Calculated properties

- BiTeI (P6_3mc), free-standing 2D crystal, 4-layer stack: PBE+D3(BJ) cleaving energy 0.35 J/m^2
- intermetallic PtAg (P-6m2), (11-20) surface plane, 8.4 Å thick: PBE surface energy σ 1.36 J/m^2
- Ga2Al3P2As3 (Cm), Al-site Si (SiAl) (site 3 of 3), 11.1% Si-doped: PBEsol unit cell dimension a 13.07 Å, b lattice parameter 3.943 Å, c-axis length 9.645 Å, ⟨dNN⟩ (dopant site, 4-fold coordination) 2.359 Å, change in average atomic volume -0.815 %
- BiSbTe3 (R3m), free-standing 2D crystal, 2-layer stack: r2SCAN+rVV10 computed min. direct gap 0.609 eV
- ordered Zr0.5Ti0.5N (Pmmn): PBEsol E_form -1.91 eV per atom
- WSSe (P3m1), free-standing 2D crystal, 2-layer stack: PBE harmonic mean of the directional hole effective masses 0.810 m₀
- WMoN2 (P3m1): PBE (remark: doubtful: it includes the strain energy of another functional's geometry) E_form -0.29 eV per atom
- Si, (111) surface plane, d_slab = 12.6 Å, hydrogen termination: SCAN E_vac − E_VBM 4.97 eV